Simulation summary

| crystal | system | functional | largest Cl-Si-N angle [degrees] |
|---|---|---|---|
| gaseous SiCl3(NCO)⁺ | doublet, cation of: trichloro(isocyanato)silane | ωB97X-D3(BJ) | 111 |